Computed values

| Formula | Case | Theory | Remark | Result |
|---|---|---|---|---|
| transition state of the gas-phase protolysis SiH3N(CH3)2 + CH3OH → SiH2(N(CH3)2)(OCH3) + H2 | singlet path | ωB97X-D3(BJ) | - | Si-H distance (breaking bond) 1.78 Å; Si-H Mayer bond order (breaking bond) 0.52; H-O distance (breaking bond) 1.12 Å; H-O Mayer bond order (breaking bond) 0.54; Si-O distance (forming bond) 1.86 Å; Si-O Mayer bond order (forming bond) 0.61 |
| the first transition state in the aqueous cleavage of the Si-H bond of Si(SiH3)(OH)2-H (a cluster model of silicon) by F⁻ | 3 further explicit waters, etchant at 1 mol/L, associative path; at this point: Si-F forms | B3LYP-D4/C-PCM | - | Si-H distance (bond to the leaving group) 1.478 Å; magnitude of the imaginary frequency 60 cm-1; Si-F distance (forming bond) 2.229 Å; angle between the forming bond and the bond to the leaving group 79 degrees |
| gaseous SiHF2I | name: difluoroiodosilane | ωB97X-D3(BJ) | - | Si-H distance 1.465 Å; Si-F distance (center to ligand) 1.585 Å; Si-I distance 2.388 Å; F-Si-F angle 108 degrees; F-Si-H angle 109 degrees; F-Si-I angle 109 degrees |
| TS(SiH$_3$N(CH$_3$)$_2$ + H → SiH$_2$N(CH$_3$)$_2$ + H$_2$, gas-phase abstraction) | doublet path | ωB97X-D3(BJ) | - | Si-H distance (breaking bond) 1.58 Å; Si-H Mayer bond order (breaking bond) 0.75; H-H distance (forming bond) 1.25 Å; H-H Mayer bond order (forming bond) 0.16 |
| second transition state in the aqueous cleavage of the Si-H bond of Si(OSiH3)3-H (a cluster model of silicon's native oxide) by H3PO4 | 3 further explicit waters, etchant at 1 mol/L, associative path; at this point: Si-H breaks and H transfer | B3LYP-D4/C-PCM | - | Si-H distance (bond to the leaving group) 1.751 Å; magnitude of the imaginary frequency 1033 cm-1 |
| first intermediate in the aqueous cleavage of the Si-H bond of Si(GeH3)3-H (a cluster model of SiGe) by OH⁻ | 3 further explicit waters, etchant at 1 mol/L, associative path; at this point: adduct | B3LYP-D4/C-PCM | - | Si-H distance (bond to the leaving group) 1.492 Å; Si-O distance (new bond) 1.822 Å; angle between the new bond and the bond to the leaving group 94 degrees |
| transition structure for formation of SiCl4 and AlHCl2 via gas-phase ligand exchange of SiHCl3 with AlCl3 | S = 0 pathway | ωB97X-D3(BJ) | - | Si-H distance (breaking bond) 1.61 Å; Si-H Mayer bond order (breaking bond) 0.55; Al-Cl distance (breaking bond) 2.18 Å; Al-Cl Mayer bond order (breaking bond) 0.81; Si-Cl distance (forming bond) 2.40 Å; Si-Cl Mayer bond order (forming bond) 0.57 |
| gaseous SiH3(CH2Ph) | - | PBE0-D3(BJ) | - | Si-H distance (centre to ligand) 1.486 Å; Si-C distance (centre to ligand) 1.885 Å; intrinsic atomic orbital charge on the central Si 0.65 e; Bader charge on the central Si 2.71 e |
| first intermediate in the aqueous cleavage of the Si-H bond of Si-H on the dimer of a nine-atom cage cut from Si(100) and capped with H (a cluster model of silicon) by OH⁻ | 3 further explicit waters, etchant at 1 mol/L, associative path; at this point: adduct | B3LYP-D4/C-PCM | - | Si-H distance (bond to the leaving group) 1.498 Å; Si-O distance (new bond) 1.851 Å; angle between the new bond and the bond to the leaving group 91 degrees |
| the second transition state in the aqueous cleavage of the Si-H bond of Si(GeH3)2(OH)-H (a cluster model of SiGe) by HF2⁻ | 3 further explicit waters, etchant at 1 mol/L, associative path; at this point: Si-H breaks and 2 H transfers | B3LYP-D4/C-PCM | - | Si-H distance (bond to the leaving group) 1.840 Å; magnitude of the imaginary frequency 919 cm-1 |
| bimolecular gas-phase abstraction step H + SiHCl$_3$ → SiCl$_3$ + H$_2$ | - | ωB97X-D3(BJ) | - | Si-H distance (reacting bond in the first reactant) 1.47 Å; Si-H Mayer bond order (reacting bond in the first reactant) 0.94; Hirshfeld charge on the Si in the first reactant 0.35 e |
| first transition state in the aqueous cleavage of the Si-H bond of SiH2(GeH3)-H (a cluster model of SiGe) by HF | 3 further explicit waters, etchant at 1 mol/L, associative path; at this point: Si-F forms and 2 H transfers | B3LYP-D4/C-PCM | - | Si-H distance (bond to the leaving group) 1.492 Å; magnitude of the imaginary frequency 435 cm-1; Si-F distance (forming bond) 1.898 Å; angle between the forming bond and the bond to the leaving group 87 degrees |
| intermediate in the aqueous oxidation of the Si-H bond of Si(GeH3)2(OH)-H (a cluster model of SiGe) by HO2⁻ | 3 further explicit waters, etchant at 1 mol/L, multistep oxidation; at this point: adduct | B3LYP-D4/C-PCM | - | Si-H distance (bond to the leaving group) 1.497 Å |
| intermediate in the aqueous cleavage of the Si-H bond of SiH-H on an edge of a ten-atom cage cut from silicon and capped with H, as on a (100) face (a cluster model of silicon) by F⁻ | 3 further explicit waters, etchant at 1 mol/L, associative path; at this point: adduct | B3LYP-D4/C-PCM | - | Si-H distance (bond to the leaving group) 1.489 Å; Si-F distance (new bond) 1.991 Å; angle between the new bond and the bond to the leaving group 84 degrees |
| transition state of the gas-phase oxidative addition MoCp2 + SiH4 → MoH(SiH3)Cp2 | singlet path | ωB97X-D3(BJ) | spin-contaminated | Si-H distance (breaking bond) 1.49 Å; Si-H Mayer bond order (breaking bond) 0.86; Mo-Si distance (forming bond) 3.50 Å; Mo-Si Mayer bond order (forming bond) 0.12; Mo-H distance (forming bond) 2.50 Å; Mo-H Mayer bond order (forming bond) 0.09 |
| the first transition state in the aqueous oxidation of the Si-H bond of Si(SiH3)(NH2)(OH)-H (a cluster model of silicon with nitrogen) by H2O2 | 3 further explicit waters, etchant at 1 mol/L, multistep oxidation; at this point: Si-O forms and H transfer | B3LYP-D4/C-PCM | - | Si-H distance (bond to the leaving group) 1.480 Å; magnitude of the imaginary frequency 159 cm-1; Si-O distance (forming bond) 2.397 Å; angle between the forming bond and the bond to the leaving group 75 degrees |
| gaseous SiH3(CH2tBu)⁺ | doublet, cation of: (neopentyl)silane | ωB97X-D3(BJ) | - | Si-H distance (center to ligand) 1.473 Å; Si-C distance (center to ligand) 2.050 Å; smallest C-Si-H angle 100 degrees; largest C-Si-H angle 105 degrees; H-Si-H angle 115 degrees |
| the transition state of the gas-phase oxidative addition Ru(CH2CHCHCH2)(CO)2 + SiH4 → RuH(CH2CHCHCH2)(SiH3)(CO)2 | singlet path, step 2 of 2 | ωB97X-D3(BJ) | - | Si-H distance (bond that the reaction breaks) 1.60 Å; Si-H Mayer bond order (bond that the reaction breaks) 0.59; Ru-Si distance (bond that the reaction forms) 2.60 Å; Ru-Si Mayer bond order (bond that the reaction forms) 0.44; Ru-H distance (bond that the reaction forms) 1.70 Å; Ru-H Mayer bond order (bond that the reaction forms) 0.36 |
| gaseous SiH3(vinyl) | - | PBE0-D3(BJ) | - | Si-H distance (centre to ligand) 1.487 Å; Si-C distance (centre to ligand) 1.859 Å; intrinsic atomic orbital charge on the central Si 0.64 e; Bader charge on the central Si 2.73 e |
| intermediate in the aqueous cleavage of the Si-H bond of Si(OH)3-H by HF2⁻ | 3 further explicit waters, etchant at 1 mol/L, associative path; at this point: adduct | B3LYP-D4/C-PCM | - | Si-H distance (bond to the leaving group) 1.482 Å; Si-F distance (new bond) 1.761 Å; angle between the new bond and the bond to the leaving group 89 degrees |
| first transition state in the aqueous cleavage of the Si-H bond of Si(GeH3)2F-H (a cluster model of SiGe) by water | 3 further explicit waters, in pure water, associative path; at this point: Si-O forms and 2 H transfers | B3LYP-D4/C-PCM | - | Si-H distance (bond to the leaving group) 1.485 Å; magnitude of the imaginary frequency 361 cm-1; Si-O distance (forming bond) 1.828 Å; angle between the forming bond and the bond to the leaving group 87 degrees |
| first transition state in the aqueous cleavage of the Si-H bond of SiH2(SiH3)-H (a cluster model of silicon) by HF2⁻ | 3 further explicit waters, etchant at 1 mol/L, associative path; at this point: Si-F forms and 2 H transfers | B3LYP-D4/C-PCM | - | Si-H distance (bond to the leaving group) 1.484 Å; magnitude of the imaginary frequency 140 cm-1; Si-F distance (forming bond) 2.128 Å; angle between the forming bond and the bond to the leaving group 82 degrees |
| gaseous SiH2(NMe2)2⁺ | doublet, cation of: bis(dimethylamino)silane | ωB97X-D3(BJ) | - | Si-H distance (center to ligand) 1.471 Å; Si-N distance (center to ligand) 1.744 Å; H-Si-H angle 118 degrees; H-Si-N angle 110 degrees; N-Si-N angle 98 degrees |
| reactant complex for gas-phase oxidative addition of SiH$_2$Cl$_2$ to Co(CO)$_3$ to give CoH(SiHCl$_2$)(CO)$_3$ | doublet | ωB97X-D3(BJ) | - | Si-H distance (bond that the reaction breaks) 1.47 Å; Si-H Mayer bond order (bond that the reaction breaks) 0.94; Co-Si distance (bond that the reaction forms) 2.28 Å; Co-Si Mayer bond order (bond that the reaction forms) 0.74; Co-H distance (bond that the reaction forms) 3.16 Å; Co-H Mayer bond order (bond that the reaction forms) 0.00 |